{"formula": "Ti2Mo4ZnGeC4", "sg": "P-6m2", "case": "(0001) surface", "xc": "the study of adsorption in HSE06 (starting from r²SCAN's structures)", "hybrid-DFT (HSE06) adsorption energy for *H [eV]": -0.94}